According to DFT-PBEsol, Mo_W in TiWCS in #187 (1 in 8) has a substitutional energy of -0.54 eV.
At the DFT-PBEsol level, Ta_Hf in HfFe2 in #227 (1 in 8) shows a substitutional energy of 0.45 eV.
At the SevenNet-l3i5 (machine-learned potential) level, Ti_Nb in SrNbRu2Si2 in #99 (1 in 4) shows a substitutional energy of -0.60 eV.
According to DFT-PBEsol, Zn_Al (site 1 of 3) in InAl3N4 in #156 (1 in 12) has a substitutional energy of 4.14 eV.
At the DFT (LDA) level, P_Ge (site 3 of 3) in Ge3Si5 in #156 (1 in 12) (remark: doubtful: it includes the strain energy of another functional's geometry) shows a substitutional energy of 0.29 eV.
At the PET-OMat-S+D3(BJ) (machine-learned potential) level, Zn substituting for Ga in GaAlP2 in P-4m2 (1 in 8) shows a substitutional energy of 0.78 eV.
According to PET-OMAD-S (machine-learned potential), Ga_In in Mo6InAs in #200 (1 in 4) has a substitutional energy of -1.51 eV.
At the MACE-MPA-0 (machine-learned potential) level, Fe substituting for Cr in a sheet of CrSiTe3 (1 in 6) shows a substitutional energy of 0.81 eV.
According to PW91, Ga substituting for Si in CsCl-type RuSi in Pm-3m (1 in 16) (remark: doubtful: it includes the strain energy of another functional's geometry) has a substitutional energy of 0.33 eV.
According to optB88-vdW, Sn_Ti in HfTi2N3 in #164 (1 in 8) (remark: doubtful: it includes the strain energy of another functional's geometry) has a substitutional energy of 7.47 eV.
At the PET-OMAD-S (machine-learned potential) level, Zn substituting for Al in B20 PtAl in P213 (1 in 16) shows a substitutional energy of 1.01 eV.
According to DFT-PBEsol, Sc substituting for Zr in ZrO2 in P42/nmc (1 in 8) (remark: doubtful) has a substitutional energy of 2.72 eV.